formula	functional	remark	result
Au adatom on monolayer WSe2, biaxial tensile strain ε = 1.5%, single-adatom limit	r²SCAN+rVV10	this method missed its lab check on barriers	activation energy for adatom hopping along the easiest direction 0.016 eV
Ga adatom on bare TiN(100)	r²SCAN+rVV10	this method missed its lab check on barriers	activation energy for adatom hopping along the easiest direction 0.390 eV
one adsorbed Co atom on a (0001)-oriented Ti substrate compressed by 1.5% along both in-plane directions	r²SCAN+rVV10	not checked against measurements; functionals disagree on its spin	activation energy for adatom hopping along the easiest direction 0.081 eV
single Ir adatom on one-layer MoS2	r²SCAN+rVV10	this method missed its lab check on barriers	activation energy for adatom hopping along the easiest direction 1.087 eV
a single Ga adatom on monolayer 1T-ZrS2	r²SCAN+rVV10	this method missed its lab check on barriers; may depend on the cell and k-mesh	activation energy for adatom hopping along the easiest direction 0.143 eV
single Co adatom on the Cu(100) surface alloy with 25 at.% Bi in the outermost layer	PBEsol	not checked against measurements; the adatom is metastable, as it's lower once it enters or rearranges the surface; the added element's arrangement is assumed	activation energy for adatom hopping along the easiest direction 0.531 eV; activation energy for adatom exchange with a surface atom 0.118 eV
adsorbed Al monomer on ML 1T-HfS2	rev-vdW-DF2	the same calculation in r2SCAN+rVV10 missed its lab check on barriers	activation energy for adatom hopping along the easiest direction 0.144 eV
single Cu adatom on one-layer WS2	r²SCAN+rVV10	this method missed its lab check on barriers	activation energy for adatom hopping along the easiest direction 0.253 eV